Calculated properties

* α-cristobalite SiO2(101) with 4.9 Q3 silanols (single Si-OH) per nm², reaction O-Ni(dmap)* + H2O → O-Ni(OH)* + Hdmap (co-reactant's ligand exchange; following O-H* + Ni(dmap)2 → O-Ni(dmap)* + Hdmap; the grafted Ni is bonded to one O of the surface; dmap = 1-dimethylamino-2-propoxo), A = 1.63 nm² per surface cell: transition-state theory on RPBE//r2SCAN+rVV10 (remark: r2SCAN+rVV10 missed its lab check on barriers; a higher saddle may lie on the way; the products lie above the transition state; the reference surface isn't in its lowest form; the reference surface relaxed to a lower form) log10 of the rate of crossing the barrier in s⁻¹ (from the gas at 1 Torr, per free site, 100 °C) -2.3, log10 of the rate of crossing the barrier in s⁻¹ (from the gas at 1 Torr, per free site, 200 °C) -1.4, log10 of the rate of crossing the barrier in s⁻¹ (from the gas at 1 Torr, per free site, 300 °C) -0.9, log10 of the rate of crossing the barrier in s⁻¹ (from the gas at 1 Torr, per free site, 400 °C) -0.5, log10 of the rate constant of crossing the barrier in s⁻¹ (from the adsorbed state, 100 °C) 5.2, log10 of the rate constant of crossing the barrier in s⁻¹ (from the adsorbed state, 200 °C) 6.8